DFT results

Calculations on N on Ga's site in wurtzite GaN (P63mc) (charge +3, spin 1/2, about Cs symmetry, nucleus: Ga with 4 N at 1.92 to 1.95 Å, 1.92 Å from the atom with the most spin, mean of 2 alike) with hybrid DFT (HSE06) (remark: the isotropic part lacks core polarization) yield a gallium-69 hyperfine parameter along the principal axis of weakest coupling of -109 MHz, a middle principal value of A(⁶⁹Ga) by magnitude of -109 MHz and a gallium-69 hyperfine parameter along the principal axis of strongest coupling of -112 MHz.